Calculations on a Si<sub>4</sub>CGe<sub>3</sub>(11-20) slab (No. 156) (d<sub>slab</sub> = 9.2 Å) with MACE-MPA-0 (machine-learned potential) yield a surface formation energy of 0.54 J/m^2.